DFT results

rhombohedral barium titanate, substitutional Na impurity at the Ba site (Na(Ba)) by DD-RSH-CAM -> r_min(Na–O), charge state q = +3 2.30 Å, off-center displacement of Na (charge state +3) 0.53 Å, r_min(Na–O), charge state q = +1 2.31 Å, off-center displacement of Na (charge state +1) 0.31 Å, r_min(Na–O), charge state q = -1 2.54 Å, off-center displacement of Na (charge state -1) 0.28 Å